Calculated properties

TmFe₂O₄ (#12) / r2SCAN+U / L* value 41 / CIELAB red-green coordinate a* 3 / CIELAB b* (+ yellow, − blue) -1 / C*ab 3
C₁₁H₁₁ClO₃ (#4) / r2SCAN+rVV10 / formation energy relative to the convex hull 273 meV per atom / atomization energy per atom 4.84 eV/atom / ρ 1.47 g/cc
TiTa₅C₆ (#12) / r²SCAN / reflectance dip wavelength 440 nm / reflectance at the dip minimum 30 %
Hf2CS MAX phase (P63/mmc) / r²SCAN / L* value 74 / CIELAB red-green coordinate a* 4 / CIELAB b* (+ yellow, − blue) 6 / C*ab 7
La₂Ir₃PtSi₄ (#115) / r²SCAN / enthalpy of formation -1.1 eV/atom
C₆H₅BKN₃ (#2) / r2SCAN+rVV10 / hole effective mass at 3° from the normal to the ac plane 17 m0 / hole effective mass at 6° from the c axis 42 m0
Li₃V₅O₈ (#12) / r2SCAN+U / Bader volume averaged over Li sites 2.9 Å3 / Bader volume averaged over V sites 8.2 Å3 / Bader volume averaged over O sites 12.1 Å3
La₄Zn₂GaAl (#166) / r²SCAN / bulk modulus B0 50 GPa
Ba₃YTi₂O₉ (#164) / r²SCAN / enthalpy of formation -3.3 eV/atom
La₉AlSn₂ (#123) / r²SCAN / Vzz(Al) -0.32 ×10²¹ V/m² / EFG asymmetry parameter η at the Al site 0.00 / Al NQCC (absolute value) 1.15 MHz / highest-frequency Al NQR line 0.344 MHz / Vzz(Sn) 0.93 ×10²¹ V/m² / EFG asymmetry parameter η at the Sn site 0.00
PbIn₂NpCl₈ (#10) / r2SCAN+rVV10 shifted to the HSE06 gap / long-wavelength refractive index 2.03 / electronic contribution to the dielectric constant 4.13 / refractive index at 589 nm 1.94 / static electronic birefringence 0.221 / birefringence at a wavelength of 589 nm 0.209 / energy at which direct absorption first reaches 1 per micrometre 1.83 eV
CoIr₂Ga₃ (#123) / r²SCAN / ε2 at 3 eV excluding the intraband (Drude) term 13 / ε2 at 5 eV excluding the intraband (Drude) term 8.2
Ba₂ScF₈ (#12) / r²SCAN / computed logarithmic volume derivative of the minimum direct bandgap 0.70 eV / log-log slope of magnetic moment versus volume 0.03 / bulk modulus under hydrostatic loading 27.4 GPa
CrMn₅Fe₂ (#139) / r²SCAN / elastic constant C11 238 GPa / elastic constant C12 14.1 GPa / elastic constant C13 84.5 GPa / elastic constant C33 138 GPa / elastic constant C44 93.6 GPa / elastic constant C66 61.0 GPa
Ba₂(HF)₃(AsF₆)(BF₄)₂F (#194) / r²SCAN / B NQCC (absolute value) 0.126 MHz / highest-frequency B NQR line 0.063 MHz / Vzz(As) 0.073 ×10²¹ V/m² / EFG asymmetry parameter η at the As site 0.00 / As NQCC (absolute value) 0.551 MHz / highest-frequency As NQR line 0.275 MHz
YIrCu (Imma) / r²SCAN (remark: metallic, and in good metals electrons carry most of the heat) / ratio of bulk to shear moduli (K/G) 2.81 / longitudinal wave velocity 4.49 km/s / transverse wave speed cT 2.21 km/s / average elastic wave velocity vm 2.48 km/s / Debye temperature (ΘD) 287 K / minimum lattice thermal conductivity 0.75 W m-1 K-1